Task: estimate the rev-vdW-DF2 result for atomic N adsorbed on Ir(211) precovered with 3.7 CHC per nm² (1.09 nm² cell) (remark: this method missed its lab check on clean surfaces; the search may have missed a lower arrangement of the layer).
Answer: formation energy (against NH3(g) and H2(g)) 0.92 eV and change in adsorption energy from the clean surface (positive if weaker) 0.72 eV

Task: estimate the rev-vdW-DF2 result for CHCHCHCHCHCO adsorbed on Rh(100) (remark: this method missed its lab check).
Answer: formation energy (against CH4(g), H2O(g) and H2(g)) 4.75 eV

Q: What does optB88-vdW//rev-vdW-DF2 give for NH2NH adsorbed on Ru(0001) precovered with 2.0 tmm per nm² (1.02 nm² cell, tmm: trimethylenemethane) (remark: the same calculation in rev-vdW-DF2 missed its lab check on clean surfaces)?
A: The formation energy (against NH3(g) and H2(g)) is 0.30 eV and the change in adsorption energy from the clean surface (positive if weaker) is 0.22 eV.

Task: estimate the optB88-vdW//rev-vdW-DF2 result for adsorbed BH2 on Mo(321) with preadsorbed (CH3)3CN at 3.0 per nm² (1.67 nm² cell) (remark: the same calculation in rev-vdW-DF2 missed its lab check on clean surfaces; the layer rearranges into a lower form than its reference; the search may have missed a lower arrangement of the layer).
Answer: formation energy (against BH3(g) and H2(g)) -2.76 eV